Calculations on gallium germanide (Ga₈Ge) (Fmmm) with r2SCAN yield an intermediate-to-maximum principal plasma frequency ratio of 0.95, a solar absorption efficiency of a flat surface of 11 %, a T_vis (daylight, 200 nm thick film) of 0.00 %, a plasmonic quality factor −ε1/ε2 at 555 nm of 1.91, a R at 555 nm of 87 % and an absolute reflectance anisotropy between polarizations at 555 nm of 2 points.
Calculations on LiTiO2 (Fd-3m) with r2SCAN yield an intermediate-to-maximum principal plasma frequency ratio of 1, a solar absorption efficiency of a flat surface of 60 %, a T_vis (daylight, 10 nm thick film) of 95 %, a plasmonic quality factor −ε1/ε2 at 633 nm of 1.12, a R at 633 nm of 49 % and a ⟨ε2^inter⟩ (λ = 800–2500 nm) of 16.2.